Calculated properties

Task: estimate the HSE06+SOC result for electrons in LaInSe2 in Amm2.
Answer: Seebeck coefficient S at room temperature and doping concentration 1e+18 cm⁻³ -513 μV K⁻¹, Seebeck coefficient S at room temperature and doping concentration 1e+19 cm⁻³ -319 μV K⁻¹, Seebeck coefficient S at room temperature and doping concentration 1e+20 cm⁻³ -137 μV K⁻¹ and Seebeck coefficient S at room temperature and doping concentration 1e+21 cm⁻³ -32 μV K⁻¹

Task: estimate the r²SCAN+rVV10 result for potassium tetrabromozincate (K2ZnBr4) in P2_1, monoclinic (remark: without LO-TO splitting).
Answer: highest Γ-point phonon frequency 227 1/cm